Crystal & Space group & Case & Theory & Remark & Result \\
\hline
Ni5Mn2Ge & Pbam, orthorhombic & - & DFT-r2SCAN & - & bulk modulus 178 GPa \\
Gd3ScO6 & Cmc21 & - & DFT-r2SCAN & - & shear modulus 61 GPa; Young's modulus 160 GPa \\
Mo2BeB & Amm2 & element: Mo & r2SCAN, harmonic & - & lowest optical phonon at Γ (negative if imaginary) by r2SCAN 210 cm⁻¹; highest phonon at Γ without the LO shift by r2SCAN 748 cm⁻¹; lowest phonon among the waves that double the cell (negative if imaginary) by r2SCAN 148 cm⁻¹; most imaginary phonon (negative, or 0 if there is none) by r2SCAN 0 cm⁻¹; top of the phonon spectrum by r2SCAN 772 cm⁻¹; mean phonon frequency by r2SCAN 404 cm⁻¹ \\
RbIn3O5 & Pnma & - & r2SCANh & - & formation energy -1.80 eV per atom \\
CsSb2F7 & C2/c & - & r2SCAN+rVV10 & - & formation energy -2.70 eV per atom \\
IrMn3 (10-10) & P63/mmc, hexagonal & - & DFT-r2SCAN & - & work function 4.27 eV \\
Nd2Hg5 & Ibam & - & r2SCAN, from the optical spectrum & - & plasma energy of the free electrons 3.02 eV \\
cubic ZnTe & - & - & DFT-r2SCAN & - & calculated Kane energy of the transition across the least direct gap 15.00 eV \\
MnNa2GeO4 & Pc, monoclinic & - & DFT-r2SCAN & without LO-TO splitting & highest zone-center phonon frequency 755 cm⁻¹ \\
GaBiS3 & P21/m, monoclinic & - & Boltzmann equation in r2SCAN+rVV10 & - & share of the lattice thermal conductivity that is tunnelling between modes at 300 K by the Boltzmann equation in r2SCAN 4.06 %; ratio of the best direction's lattice thermal conductivity to the worst's at 300 K by the Boltzmann equation in r2SCAN 6.72; mean width of the phonons, as a share of their frequency, at 300 K by the Boltzmann equation in r2SCAN 2.77 %; mean lattice thermal conductivity at 300 K by the Boltzmann equation in r2SCAN 3.17 W/(m K) \\
KNd2S3 & P63/mmc & - & DFT-r2SCAN & - & least plasma energy over polarisations 0.74 eV; ratio of the second-greatest to the greatest of the three principal plasma energies 1; share of sunlight that a flat surface absorbs 64 %; transmittance of daylight through a film 10 nm thick 90 %; plasmonic quality −ε1/ε2 at 633 nm 0.55; reflectance at 633 nm 37 % \\
PbSrGeO5 & C2/c, monoclinic & - & DFT-HSE06 & - & calculated least direct gap 3.10 eV \\
lithiowodginite (Ta3LiO8) & - & - & DFT-r2SCAN & - & electronic permittivity by r2SCAN 4.74 \\
BaPbB2O6 (10-14) & R-3, rhombohedral & - & DFT-r2SCAN & - & surface energy 0.61 J/m² \\
α-CdSO4 & - & - & DFT-r2SCAN & - & calculated least direct gap 4.28 eV \\
InHf3N2 & P63/mmc & - & DFT-r2SCAN & - & width of the hyperbolic range of photon energy 0.00 eV; chroma C* 9; lightness L* 82.4; redness a* -1; yellowness b* 9; least plasma energy over polarisations 3.01 eV \\